According to TASK, interstitial H near the a-SiO₂/a-InGaZnO₄ interface (z = 0.9 Å into a-InGaZnO₄ (z = 0 at interface 1), nearest bonded atoms 1 O at q = +1 and 2 Ga at q = -1) (remark: one site in one model; one charge is only metastable; the same calculation in HSE06 missed its lab check) has a thermodynamic charge-state transition energy (+1/0) measured from the valence band top of amorphous InGaZnO₄ of 4.79 eV.
According to HISS, S-decorated O vacancy near the interface of amorphous Al₂O₃ on amorphous InGaZnO₄ (0.4 Å into the a-Al₂O₃ from interface 2) (remark: one site in one model; one charge is only metastable; a nearby site is lower; a lower state of another sort isn't counted; includes a wider rearrangement of the stack; the same calculation in HSE06 missed its lab check) has a thermodynamic charge-state transition energy (+2/+1) measured from the valence band top of amorphous InGaZnO₄ of 4.75 eV.
At the DFT-HSE06 level, H-decorated O vacancy near the interface of amorphous HfO₂ on amorphous InGaZnO₄ (2.4 Å into the a-InGaZnO₄ from interface 1) (remark: one site in one model; one charge is only metastable; the glass itself may hold the carrier; the passivant doesn't stay bonded at the defect; includes a wider rearrangement of the stack; its depth differs with its charge; this method missed its lab check) shows a thermodynamic charge-state transition energy (+3/+1) measured from the valence band top of amorphous InGaZnO₄ of 3.36 eV.